crystal & symmetry & functional & result \\
\hline
CsRbBr$_{2}$ & R-3m, No. 166 & DFT-PBE & volume per atom 46.8 A^3/atom \\
SnPb$_{2}$CGe$_{2}$ & I-4m2, No. 119 & PET-OMat-S (machine-learned potential) & bulk modulus B$_{0}$ 49 GPa \\